Simulation summary

Crystal; Symmetry; Case; Theory; Electron work function [eV]; expt.
(01-15)-oriented Al2 C1 In2 surface; R-3m; -; r²SCAN; 3.85; -
AcRhSi3; I4mm; (100) surface; r²SCAN; 3.66; -
(11-20)-oriented Co3 Ga1 Mn2 surface; P-3m1; -; r²SCAN; 4.51; -
(10-1)-oriented Hf1 Mo2 O6 surface; P2_1/c; -; r²SCAN; 4.76; -
Ti4Os5Ge; C2/m; (20-1) surface; r²SCAN; 4.24; -
Ni3Si (trinickel silicide); P6_3/mmc; (30-31) facet, without spin polarization; r²SCAN; 4.86; -
(311)-oriented Fe1 Mn1 Ti2 surface; Fm-3m; -; r²SCAN; 3.47; -
(001)-oriented C4 N1 Ti4 V1 surface; I4/m; -; r²SCAN; 3.85; -
(20-25)-oriented Au3 In1 Pd6 surface; R-3m; -; r²SCAN; 5.09; -
(111)-oriented Al2 Au1 Ti1 surface; P4/mmm; -; r²SCAN; 4.39; -
(001)-oriented Al4 Pt1 Ru2 surface; I4/mmm; -; r²SCAN; 2.95; -
(2-1-11)-oriented Co1 Te3 surface; P-31m; without spin polarization; r2SCAN+rVV10; 5.06; -
(001)-oriented Ge2 Si1 surface; I4/mmm; -; r²SCAN; 4.89; -
(113)-oriented C7 Ta8 Zr3 surface; C2/m; -; r²SCAN; 3.91; -
α-Hg; R-3m; (10-14) surface; r2SCAN+rVV10; 4.46; Hg (solid, R-3m): work function = 4.49 eV (83 to 234 K, photoelectric threshold)
(001)-oriented B8 Hg2 Sc5 surface; Immm; -; r²SCAN; 4.43; -
(001)-oriented Co1 Fe1 Si1 surface; Pnma; -; r²SCAN; 4.82; -
(001)-oriented C5 Ce2 Ta4 surface; C2/m; -; r²SCAN; 2.45; -
(100)-oriented Al1 Re4 Ta3 surface; I4/mmm; -; GGA-PBEsol; 4.84; -
(012)-oriented Pd1 Y2 surface; Pnma; -; GGA-PBEsol; 3.16; -
(10-1)-oriented Ag1 Bi5 La6 surface; C2/m; -; r²SCAN; 3.32; -
(11-20)-oriented Be3 Cu2 Ni1 surface; P-3m1; without spin polarization; r²SCAN; 5.11; -
(100)-oriented Mo2 Si2 Zn1 surface; P4/mbm; -; r²SCAN; 4.53; -
(001)-oriented Bi3 C2 Ti4 surface; Immm; -; r2SCAN+rVV10; 4.29; -
(0001)-oriented Cs1 N5 Zr4 surface; R-3m; -; r²SCAN; 2.18; -
(118)-oriented Hf2 Sb1 surface; I4/mmm; -; GGA-PBEsol; 3.96; -
(211)-oriented Ta1 W3 surface; Fm-3m; -; r2SCAN+rVV10; 4.28; -
(100)-oriented ordered CoGe0.5Si0.5 surface; P2_1; without spin polarization; r²SCAN; 4.57; -
(110)-oriented Ir1 Ru1 Y2 surface; Fm-3m; -; r²SCAN; 3.70; -
(210)-oriented Ag1 Nb3 surface; Pm-3n; -; r²SCAN; 4.09; -
(11-20)-oriented B2 Ge1 Hf2 surface; P6_3/mmc; -; r²SCAN; 3.31; -
KSrCa3Co8GaGe7; P4/nmm; (001) surface; r2SCAN+rVV10; 2.39; -